Simulation summary

- a-InGaZnO4 (cooling rate 270 K/ps), O atom (bonded to 2 Ga and 1 Zn; 2.62 Å from the defect) at interstitial H (charge -1; as H on metal; nearest metals Zn at 1.6 Å, Ga at 2.4 Å, Ga at 2.6 Å, Zn at 3.3 Å and Zn at 3.4 Å): LAK on r²SCAN geometries (remark: such values missed their lab check; a learned potential made the glass; usually not the lowest form at this charge; includes a lasting rearrangement of the glass) C_Q(¹⁷O) 4.97 MHz